We ran r2SCAN+U on LiMnWCl6 (R3, No. 146) and found that its density ρ is 3.59 g/cm³ and its energy relative to the most stable decomposition products is -8 meV atom⁻¹. We ran r2SCAN+rVV10 on Th2Se3S (P21/m) and found that its density ρ is 8.28 g/cm³ and its atomization energy per atom is 6.12 eV atom⁻¹. We ran r2SCAN on VMnSb (P4/nmm) and found that its density ρ is 6.92 g/cm³, its energy relative to the most stable decomposition products is -17 meV atom⁻¹, its atomization energy per atom is 3.75 eV atom⁻¹ and its DOS at E_F is 0.28 per eV per atom. When ScHfNi2 (Fm-3m) is calculated with r2SCAN, the density ρ is 9.03 g/cm³, the energy relative to the most stable decomposition products is 54 meV atom⁻¹, the atomization energy per atom is 5.35 eV atom⁻¹ and the DOS at E_F is 0.75 per eV per atom. When BiHf2NbO8 (P1) is calculated with r2SCAN, the density ρ is 8.69 g/cm³, the energy relative to the most stable decomposition products is 55 meV atom⁻¹ and the atomization energy per atom is 6.68 eV atom⁻¹. When Hf2Zr2Ag5 (I4/mmm) (no spin) is calculated with r2SCAN, the density ρ is 10.09 g/cm³, the atomization energy per atom is 4.34 eV atom⁻¹ and the DOS at E_F is 0.37 per eV per atom. When K5Ag3F12 (R-3, No. 148) is calculated with r2SCAN, the density ρ is 3.74 g/cm³, the energy relative to the most stable decomposition products is 18 meV atom⁻¹ and the atomization energy per atom is 3.34 eV atom⁻¹. We ran r2SCAN+rVV10 on Cs2AgBi (Cmcm, No. 63) and found that its density ρ is 5.69 g/cm³, its energy relative to the most stable decomposition products is -7 meV atom⁻¹ and its atomization energy per atom is 2.25 eV atom⁻¹. When RbNaO (Cmcm, No. 63) is calculated with r2SCAN+rVV10, the density ρ is 3.29 g/cm³, the energy relative to the most stable decomposition products is 207 meV atom⁻¹ and the atomization energy per atom is 2.67 eV atom⁻¹. When KCuO (I4/mmm, No. 139) is calculated with r2SCAN+rVV10, the density ρ is 3.43 g/cm³, the energy relative to the most stable decomposition products is -59 meV atom⁻¹ and the atomization energy per atom is 3.73 eV atom⁻¹. As measured, KCuO (KAgO type, I-4m2) has a density of 3.27 g/cm³ (directly measured density). When Rb2K2Au9 (R-3m, No. 166) is calculated with r2SCAN, the density ρ is 10.00 g/cm³, the energy relative to the most stable decomposition products is 52 meV atom⁻¹, the atomization energy per atom is 2.88 eV atom⁻¹ and the DOS at E_F is 0.21 per eV per atom. We ran r2SCAN+U on LiCuFe2F8 (P-1, No. 2) and found that its density ρ is 4.08 g/cm³ and its energy relative to the most stable decomposition products is 19 meV atom⁻¹. We ran r2SCAN+rVV10 on Sr4Mn7As6Se2 (Cm, No. 8) and found that its density ρ is 4.90 g/cm³, its energy relative to the most stable decomposition products is 78 meV atom⁻¹ and its atomization energy per atom is 3.95 eV atom⁻¹. When CuBe2AlS4 (Pc) is calculated with PBE, the density ρ is 2.98 g/cm³, the energy relative to the most stable decomposition products is 21 meV atom⁻¹ and the atomization energy per atom is 4.25 eV atom⁻¹. We ran r2SCAN on HgTaS3 (Cmcm, No. 63) and found that its density ρ is 7.73 g/cm³, its energy relative to the most stable decomposition products is 137 meV atom⁻¹, its atomization energy per atom is 4.13 eV atom⁻¹ and its DOS at E_F is 0.36 per eV per atom. When LiMnGa4 (P42/mmc, No. 131) is calculated with r2SCAN, the density ρ is 5.93 g/cm³, the energy relative to the most stable decomposition products is 70 meV atom⁻¹, the atomization energy per atom is 2.87 eV atom⁻¹ and the DOS at E_F is 0.28 per eV per atom. When Li2MgZn2 (P41212, No. 92) is calculated with r2SCAN, the density ρ is 3.59 g/cm³, the energy relative to the most stable decomposition products is 70 meV atom⁻¹, the atomization energy per atom is 1.67 eV atom⁻¹ and the DOS at E_F is 0.20 per eV per atom. When chromium(II) fluoride (Pna21, No. 33) is calculated with r2SCAN+U+rVV10, the density ρ is 3.97 g/cm³ and the energy relative to the most stable decomposition products is 32 meV atom⁻¹. As measured, CrF2 (monoclinic, P21/c) has a density of 3.79 g/cm³. When BaNiRuAs2 (I-4m2, No. 119) is calculated with r2SCAN, the density ρ is 7.16 g/cm³, the energy relative to the most stable decomposition products is 38 meV atom⁻¹, the atomization energy per atom is 4.49 eV atom⁻¹ and the DOS at E_F is 0.67 per eV per atom. We ran r2SCAN+rVV10 on NiMnO3 (Cmcm, No. 63) and found that its density ρ is 5.93 g/cm³ and its atomization energy per atom is 4.96 eV atom⁻¹. When Cu4Zn3 (R-3m) is calculated with r2SCAN, the density ρ is 8.64 g/cm³, the energy relative to the most stable decomposition products is 56 meV atom⁻¹, the atomization energy per atom is 2.90 eV atom⁻¹ and the DOS at E_F is 0.26 per eV per atom. We ran PBE on Cs3VS4 (Cmc21, No. 36) and found that its density ρ is 3.18 g/cm³, its energy relative to the most stable decomposition products is 32 meV atom⁻¹ and its atomization energy per atom is 3.68 eV atom⁻¹. When C2N2S2 (C2/c) is calculated with r2SCAN+D4, the density ρ is 1.69 g/cm³ and the energy relative to the most stable decomposition products is 570 meV atom⁻¹. We ran r2SCAN+U on Mn3F8 (C2/m, No. 12) and found that its density ρ is 3.56 g/cm³ and its energy relative to the most stable decomposition products is 17 meV atom⁻¹. We ran r2SCAN on NaTaWO6 (I4/mmm, No. 139) and found that its density ρ is 6.92 g/cm³, its energy relative to the most stable decomposition products is 22 meV atom⁻¹ and its atomization energy per atom is 6.41 eV atom⁻¹. When V3O5F (Pmn21) is calculated with PBE, the density ρ is 4.50 g/cm³, the energy relative to the most stable decomposition products is -5 meV atom⁻¹, the atomization energy per atom is 6.11 eV atom⁻¹ and the DOS at E_F is 0.37 per eV per atom. When LuIrSe3 (R-3, No. 148) is calculated with r2SCAN, the density ρ is 8.88 g/cm³ and the atomization energy per atom is 4.88 eV atom⁻¹. When Th2ReOs3 (R-3m) is calculated with r2SCAN, the density ρ is 17.57 g/cm³, the energy relative to the most stable decomposition products is -21 meV atom⁻¹, the atomization energy per atom is 7.55 eV atom⁻¹ and the DOS at E_F is 0.87 per eV per atom. When CsGaS2 (I222, No. 23) is calculated with r2SCAN+rVV10, the density ρ is 2.86 g/cm³ and the atomization energy per atom is 3.63 eV atom⁻¹. We ran r2SCAN+U on K4Co3FeO8 (P4mm, No. 99) and found that its density ρ is 3.72 g/cm³ and its energy relative to the most stable decomposition products is 19 meV atom⁻¹. When VCoSb (F-43m) is calculated with PBE, the density ρ is 7.79 g/cm³, the energy relative to the most stable decomposition products is 18 meV atom⁻¹, the atomization energy per atom is 4.54 eV atom⁻¹ and the DOS at E_F is 1.23 per eV per atom. We ran r2SCAN on Sr4Bi2O (I4/mmm, No. 139) (non-spin-polarized) and found that its density ρ is 5.88 g/cm³ and its atomization energy per atom is 3.80 eV atom⁻¹.